First-principles data

compound & system & functional & remark & result \\
\hline
(375) nickel disilicide surface & fluorite structure, unreconstructed, terrace ending in a whole Si-Ni-Si layer, vicinal to (111), second lowest-energy edge termination in PBEsol at midway chemical potentials, whose least coordinated atom is Si with 5 neighbours, stoichiometric & GGA-PBEsol & not checked against measurements & surface energy 1.46 J/m² \\
Mo(110)/w-Al$_{0.67}$Sc$_{0.33}$N(0001)/Mo(110) capacitor in short circuit & 8 cation planes thick, ordered alloy with zigzag chains of the rarer cation, bcc Mo strained to fit the film, single domain, with Y in place of all the outermost cations at its top interface, polarized away from the top interface & r²SCAN+rVV10 & not checked against measurements & mid-film ε$_⊥$ (vs. bulk clamped to the film's in-plane lattice) 1.0 %; mean bulk cation–anion polar displacement along the out-of-plane direction 0.50 Å \\
amorphous In-Zn-O with In:Zn = 1:2 & O atom (bonded to 1 In and 3 Zn; 3.50 Å from the defect) at an O vacancy (charge +2; the missing O was bonded to 5 Zn; nearest metals Zn at 2.0 Å, Zn at 2.1 Å, Zn at 2.1 Å, Zn at 2.5 Å and Zn at 2.5 Å) & HSE06 on r²SCAN geometries & such values missed their lab check; a learned potential made the glass; includes a lasting rearrangement of the glass & oxygen-17 quadrupolar coupling C_Q 2.00 MHz \\
gaseous ReBr4 & name: rhenium tetrabromide & binary-encounter-Bethe (BEB) theory on G0W0 levels//ωB97X-D3(BJ) & not checked against measurements & ⟨σ$_{ion}$ v⟩ for Maxwellian electrons at kT_e = 2 eV 8.6e-16 m³/s; ⟨σ$_{ion}$ v⟩ for Maxwellian electrons at kT_e = 3 eV 6.6e-15 m³/s; ⟨σ$_{ion}$ v⟩ for Maxwellian electrons at kT_e = 5 eV 4e-14 m³/s; ⟨σ$_{ion}$ v⟩ for Maxwellian electrons at kT_e = 10 eV 1.9e-13 m³/s \\